Computed values

MoOCl3/Mo(110) adsorption system | RPBE//rev-vdW-DF2 (remark: the same calculation in rev-vdW-DF2 missed its lab check on binding energies; some starts fell apart, so it may be short-lived) | ΔG of adsorption at 200 °C and a pressure of 10 Pa, harmonic adsorbate model: -1.65 eV | ΔG of adsorption at 300 °C and a pressure of 10 Pa, harmonic adsorbate model: -1.34 eV | ΔG of adsorption at 400 °C and a pressure of 10 Pa, harmonic adsorbate model: -1.04 eV